Computed values

We ran r²SCAN on Ga3Bi (P63/mmc) and found that its average Bader charge of Ga is 0.02 e and its average Bader charge of Bi is -0.07 e.